{"compound": "manganese niobium sulfide Mn2NbS6", "space_group": "C2/m", "method": "r²SCAN+rVV10", "nearest-neighbour Mn–S distance [angstrom]": 2.32, "nearest-neighbour Nb–S distance [angstrom]": 2.46}